| Formula | Symmetry | Case | Method | Result |
|---|---|---|---|---|
| GeSb2STe3 | - | sheet | DFT (LDA) | lattice parameter along the a axis 4.068 angstrom; ⟨d_NN⟩ 2.834 angstrom; out-of-plane distance between the outermost atoms 10.30 angstrom |
| Sn2GeMgO4 | - | ultrathin sheet, uniaxial Δa/a_0 = -0.8%, with a the shortest lattice vector | DFT-PBEsol | lattice parameter along the a axis 3.973 angstrom; lattice parameter b 7.120 angstrom; ⟨d_NN⟩ 2.027 angstrom; out-of-plane distance between the outermost atoms 2.359 angstrom; shortest bond length from Ge to its first coordination sphere 2.009 angstrom; longest center-to-vertex distance in the Ge coordination polyhedron 2.144 angstrom |
| trigonal Li3Ag3PAs | P3m1 | - | DFT-PBEsol | lattice parameter along the a axis 4.387 angstrom; c lattice constant 7.816 angstrom; mass per unit volume 5.740 g/cm³; ⟨d_NN⟩ 2.567 angstrom; shortest bond length from Li to its first coordination sphere 2.556 angstrom; longest center-to-vertex distance in the Li coordination polyhedron 2.979 angstrom |
| orthorhombic Ag2CdVF7 | Imma | - | PBE+U | lattice parameter along the a axis 7.868 angstrom; lattice parameter b 11.02 angstrom; c lattice constant 7.922 angstrom |
| rhombohedral ordered Na0.5Li0.5NbO3 | R3 | - | DFT-PBEsol | lattice parameter along the a axis 5.330 angstrom; c lattice constant 13.80 angstrom; mass per unit volume 4.574 g/cm³; ⟨d_NN⟩ 1.955 angstrom |
| monoclinic PdBrCl | Cc | - | rev-vdW-DF2 | lattice parameter along the a axis 12.37 angstrom; lattice parameter b 3.861 angstrom; c lattice constant 6.465 angstrom; mass per unit volume 4.874 g/cm³; ⟨d_NN⟩ 2.373 angstrom; β angle of the conventional unit cell 101.9 deg |
| rhombohedral GaTaSi2 | R3m | at 8 GPa | DFT-PBE | lattice parameter along the a axis 3.573 angstrom; c lattice constant 17.62 angstrom; mass per unit volume 7.847 g/cm³; ⟨d_NN⟩ 2.486 angstrom; average distance from the Ga site to its 6 nearest neighbors 2.532 angstrom |
| GaAlP2 | P3m1 | +1.5% uniaxial strain along [11-20] | DFT-PBE | lattice parameter along the a axis 3.885 angstrom; c lattice constant 12.75 angstrom; mass per unit volume 3.133 g/cm³; ⟨d_NN⟩ 2.382 angstrom; shortest bond length from Al to its first coordination sphere 2.380 angstrom; longest center-to-vertex distance in the Al coordination polyhedron 2.392 angstrom |
| tetragonal IrPdGe | P4/nmm | - | DFT (r2SCAN) | lattice parameter along the a axis 3.889 angstrom; c lattice constant 6.261 angstrom; mass per unit volume 13.02 g/cm³; ⟨d_NN⟩ 2.415 angstrom |
| monoclinic PrVNbO6 | C2 | - | PBE+U | lattice parameter along the a axis 11.14 angstrom; lattice parameter b 8.850 angstrom; c lattice constant 5.320 angstrom; β angle of the conventional unit cell 115.0 deg |
| orthorhombic CuAlF4 | Cmmm | at 1 GPa | PBE+D3(BJ) | lattice parameter along the a axis 6.824 angstrom; lattice parameter b 7.302 angstrom; c lattice constant 2.855 angstrom; mass per unit volume 3.887 g/cm³; ⟨d_NN⟩ 1.872 angstrom; shortest bond length from Cu to its first coordination sphere 2.172 angstrom |
| tetragonal PbSc2ZrO6 | I-42m | - | DFT-PBEsol | lattice parameter along the a axis 5.498 angstrom; c lattice constant 8.186 angstrom; mass per unit volume 6.500 g/cm³; ⟨d_NN⟩ 2.137 angstrom |
| monoclinic WMo2S4Se2 | Cm | - | PBE+D3(BJ) | lattice parameter along the a axis 12.42 angstrom; lattice parameter b 3.198 angstrom; c lattice constant 9.618 angstrom; mass per unit volume 6.746 g/cm³; ⟨d_NN⟩ 2.426 angstrom; β angle of the conventional unit cell 121.5 deg |
| Ge2Si | P3m1 | +1.5% uniaxial strain along [11-20] | DFT-PBEsol | lattice parameter along the a axis 3.964 angstrom; c lattice constant 19.33 angstrom; mass per unit volume 4.337 g/cm³; ⟨d_NN⟩ 2.413 angstrom; shortest bond length from Si to its first coordination sphere 2.400 angstrom; longest center-to-vertex distance in the Si coordination polyhedron 2.432 angstrom |
| tetragonal Ba5Ni2CrO10 | I4/mmm | - | PBE+U | lattice parameter along the a axis 5.537 angstrom; c lattice constant 19.01 angstrom |
| rhombohedral Zr3Mo3Si2 | R32 | - | DFT-PBEsol | lattice parameter along the a axis 7.245 angstrom; c lattice constant 8.770 angstrom; mass per unit volume 7.719 g/cm³; ⟨d_NN⟩ 2.607 angstrom; shortest bond length from Mo to its first coordination sphere 2.552 angstrom; longest center-to-vertex distance in the Mo coordination polyhedron 3.166 angstrom |